Computed values

- K2LiCrF6 (Fm-3m), Na substituting for K, 1 in 8: HSE06 calculated max. energy gap near EF 5.814 eV, calculated E_LUMO − E_HOMO 5.814 eV, M_tot per cell 12 μ_B, highest spin magnetic moment among all atomic sites 2.852 μ_B
- CaV2O5 (Pmmn, no. 59), Sb dopant on a Ca site (Sb_Ca), 1/4 substitution: HSE06 (remark: doubtful: the run may have ended in a false, metastable or unconverged electronic or spin state) calculated max. energy gap near EF 2.420 eV, calculated E_LUMO − E_HOMO 0.000 eV, M_tot per cell 0.000 μ_B